{"formula": "a-SiO2 with 4.1 surface OH sites per nm²", "case": "band of the symmetric C-H stretch of CH3 bonded to Si (2 modes per cell) at the reacting site after the step O-H* + SiMe3(OMe) → O-SiMe2(OMe)* + CH4, slab model with a cell area of 1.5 nm²", "xc": "r2SCAN+rVV10", "remark": "one small patch, and a learned potential made the glass; the product may have lower forms", "mean bond length ⟨r⟩ of the stretching bonds [Å]": 1.094, "k_∥ (Cartesian, interatomic, along the bond) [eV/Å²]": 30.2}